First-principles data

crystal & symmetry & method & result \\
\hline
Ba3NiO5 & I4/mcm & r²SCAN & shear modulus G 35 GPa; Young modulus 92 GPa \\
Fe2GaIr2Mn3 & No. 115 & r²SCAN & magnetization μ_0M (r2SCAN) 0.25 T; self-consistent anisotropy field B_a at the r2SCAN level 81.0 T; self-consistent r2SCAN energy-product limit 13 kJ/m³; dimensionless magnetic hardness calculated self-consistently with r²SCAN 12.65 \\